At the DD-r²SCAN level, gold at the hafnium position in monoclinic HfO2 (space group P21/c, #14) (in its lowest form at each charge) (remark: not checked against measurements) shows an Ω_rel for q = -1 with E_F at the valence-band maximum of 4.3 Å3, a relaxation volume (charge state -1, electron reservoir at the CBM) of 3.0 Å3, a ∂E^f/∂ε_biax, (001) plane, tensile ε > 0, q = -1, E_F = VBM of -150 meV/% and a formation energy change per unit tensile strain under [100] uniaxial stress, q = -1, E_F at the valence band maximum of -29 meV/%.

According to HSE06, cobalt at the silicon position in beta-SiC (in its lowest form at each charge) (remark: not checked against measurements) has a relaxation volume in charge state 0 of 1.2 Å3, a biaxial strain coefficient of the defect formation energy ((001) plane, tensile positive), lowest value over all orientations, charge state 0 of -68 meV/%, a max. slope of formation energy vs. (001) biaxial tensile strain across orientational variants of the defect, charge 0 of 67 meV/%, a rate of change of the formation energy with uniaxial-stress tensile strain along [110], q = 0, lowest value over orientations of -36 meV/% and a highest slope of formation energy vs. tensile strain among defect orientations, uniaxial stress along [110], charge 0 of 35 meV/%.

At the r²SCAN level, N on Si's site next to interstitial F in diamond cubic Si (space group Fd-3m) (in its lowest form at each charge) shows a relaxation volume in charge state 0 of -9.3 Å3, a biaxial strain coefficient of the defect formation energy ((001) plane, tensile positive), lowest value over all orientations, charge state 0 of 60 meV/%, a max. slope of formation energy vs. (001) biaxial tensile strain across orientational variants of the defect, charge 0 of 94 meV/%, a rate of change of the formation energy with uniaxial-stress tensile strain along [110], q = 0, lowest value over orientations of -85 meV/% and a highest slope of formation energy vs. tensile strain among defect orientations, uniaxial stress along [110], charge 0 of 141 meV/%.

According to r²SCAN, lithium at the aluminum position adjacent to oxygen at the nitrogen position in wurtzite AlN (space group P63mc, #186) (in its lowest form at each charge) (remark: not checked against measurements) has an Ω_rel for q = -1 with E_F at the valence-band maximum of 1.3 Å3, a relaxation volume (charge state -1, electron reservoir at the CBM) of -5.4 Å3, a ∂E^f/∂ε_biax, (001) plane, tensile ε > 0, q = -1, E_F = VBM of -153 meV/%, a strain sensitivity of the defect formation energy under [100] uniaxial tensile stress, signed minimum over orientations (q = -1, Fermi level at VBM) of -59 meV/% and a maximum strain derivative of the defect formation energy over orientations, uniaxial tension along [100], charge state -1, Fermi level at the VBM of -46 meV/%.

At the DD-r²SCAN level, fluorine at the oxygen position adjacent to the aluminum vacancy in corundum (Al2O3) (in its lowest form at each charge) (remark: not checked against measurements) shows a relaxation volume in charge state 0 of 3.7 Å3.

At the DD-r²SCAN level, Li on Ga's site next to O on N's site in wurtzite GaN (space group P63mc) (in its lowest form at each charge) (remark: not checked against measurements) shows an Ω_rel for q = +1 with E_F at the valence-band maximum of 3.3 Å3, a relaxation volume (charge state +1, electron reservoir at the CBM) of 9.3 Å3, a ∂E^f/∂ε_biax, (001) plane, tensile ε > 0, q = +1, E_F = VBM of -119 meV/%, a strain sensitivity of the defect formation energy under [100] uniaxial tensile stress, signed minimum over orientations (q = +1, Fermi level at VBM) of -60 meV/% and a maximum strain derivative of the defect formation energy over orientations, uniaxial tension along [100], charge state +1, Fermi level at the VBM of -13 meV/%.